Computed values

## hydroxylated (0001) surface of α-Al2O3 with a bridging OH density of 15.3 nm⁻², Cl atom (in AlCl2; bonded to Al; accepting an H bond from O; one of 2 alike) of the adsorbed product of the step O-H* + AlCl3 → O-AlCl2* + HCl, adsorbate coverage of 0.73 per nm²
HSE06 ΔSCF on r2SCAN+rVV10 geometries results
remark: not checked against measurements; the product may have lower forms
chemical shift ΔEb of the chlorine 2p3/2 binding energy relative to chlorine bonded to aluminum in AlCl3 vapour: -4.10 eV

## α-cristobalite SiO2(101) with 4.9 single silanols per nm², Cl atom (in Cl4H2NSi2; bonded to Si; Cl-Si 2.03 Å; one of 3 alike) of the adsorbed product of the step O-Si(SiCl3)Cl2* + NH3 → O-Si(SiCl3)Cl(NH2)* + HCl (earlier: Si2Cl6 binds at O-H and loses Cl as HCl; SiCl3 = trichlorosilyl), coverage 0.61 per nm²
PBEsol ΔSCF on r2SCAN+rVV10 geometries results
remark: not checked against measurements; the product may have lower forms
chemical shift ΔEb of the chlorine 2p3/2 binding energy relative to chlorine bonded to silicon in Si2Cl6 vapour: -0.35 eV